Simulation summary

compound, symmetry, case, method, result
CrHf2Ir, "P4/mmm, No. 123", -, r²SCAN+SOC, net moment 0.26 μB per atom
InAlS2, Ima2, -, rev-vdW-DF2, hole mass (harmonic mean over directions) 0.577 m_e; energy relative to the I4/mcm structure 47.79 meV/atom
Sb6ScY5, "C2/m, No. 12", +1.5% biaxial strain in the (001) plane, vdW-DF, density of states within about 0.4 eV of the Fermi level 0.161 states/eV per atom
Au5CoFePt, "Pmm2, No. 25", -, WC, density of states within about 0.2 eV of the Fermi level 0.601 states/eV per atom; spin polarisation near the Fermi level -55.31 %; largest spin moment on one atom 3.038 μB